1. NiAs-type TiAs in P63/mmc, at 4 GPa: optB88-vdW atomic volume 17.3 Å^3/atom